Simulation summary

1. aluminum arsenide (space group F-43m), Al recoil, 9.95 eV PKA bonded to 4 As, 144-atom supercell, 0 K, recoil along [0.34 0.92 -1], 49° from the direction to a bonded neighbor, impact parameter 1.0 Å relative to the Al atom 3.9 Å ahead, single trajectory: RPBE on r²SCAN geometries (remark: not checked against measurements) energy stored in the relaxed damage 4.70 eV
2. indium phosphide (space group F-43m), P recoil, single 15.7 eV recoil along [0.17 -1 0.01] in a 144-atom cell at 0 K, 4-fold In coordination, launched 48° from the vector to a bonded neighbour, initial line of flight passing 1.7 Å from the In atom 4.6 Å ahead: RPBE on r²SCAN geometries (remark: not checked against measurements) energy stored in the relaxed damage 4.53 eV
3. molybdenum disulfide, Mo recoil, 2H stacking, CN = 6 (S), 150-atom cell, 0 K, cell parameters from r2SCAN+rVV10, launched in the [-1 0.5 0.5 0.29] direction, 24° off the nearest bond, miss distance 1.0 Å from the S atom 2.2 Å in front: r²SCAN molecular dynamics (remark: not checked against measurements; run without spin, though a magnetic state lies lower) energy stored in the relaxed damage (after a recoil of 20.6 eV) 8.67 eV
4. gallium nitride (space group P63mc), N recoil, B4 (wurtzite) structure, knock-on atom with 4 bonds to Ga, 192-atom box at 0 K, knock-on direction [0.11 0.08 -0.19 -1], 10° from aiming at a first neighbour, Ga atom at forward distance 1.9 Å and lateral offset 0.3 Å, one simulation with 32.6 eV initial kinetic energy: RPBE on r²SCAN geometries (remark: not checked against measurements) energy stored in the relaxed damage 7.73 eV
5. InGaAs2, recoiling As atom, CuAu-ordered zinc blende structure, bonded to 2 Ga and 2 In, 144-atom cell at 0 K, kicked about 3° off [1-1-1], 66° from pointing at a bonded neighbour, on a line that passes 2.3 Å from the As atom 3.7 Å ahead, one trajectory after a recoil of 10.9 eV: RPBE on r²SCAN geometries (remark: not checked against measurements) energy stored in the relaxed damage 5.08 eV
6. tungsten diselenide, W recoil, 2H polytype, 6-fold Se-coordinated, 150-atom supercell at 0 K, r2SCAN+rVV10 lattice constants, recoil ~3° off a bond axis, pointing away from that neighbour, 42° from the nearest bond direction, 47° from the c axis, impact parameter 1.4 Å to the Se atom 3.9 Å ahead, single trajectory at a 24.8 eV recoil: PBEsol on r²SCAN geometries (remark: not checked against measurements; run without spin, though a magnetic state lies lower) energy stored in the relaxed damage 9.46 eV
7. aluminum antimonide (space group F-43m), Sb recoil, single 14.3 eV recoil along [0.17 -1 0.01] in a 144-atom cell at 0 K, 4-fold Al coordination, launched 48° from the vector to a bonded neighbour, initial line of flight passing 1.8 Å from the Al atom 4.8 Å ahead: r2SCAN (remark: not checked against measurements) energy stored in the relaxed damage 7.14 eV
8. disilicon dinitride oxide, O recoil, sinoite lattice with c < b < a, 2-fold Si-coordinated site, cell size 200 atoms, temperature 0 K, [-0.39 1 -0.21] knock-on, 48° off the vector to a bonded neighbour, N atom 2.6 Å ahead with a lateral offset of 0.6 Å: r²SCAN molecular dynamics (remark: not checked against measurements) energy stored in the relaxed damage (after a recoil of 22.6 eV) 9.32 eV, energy stored in the relaxed damage (after a recoil of 24.8 eV) 7.40 eV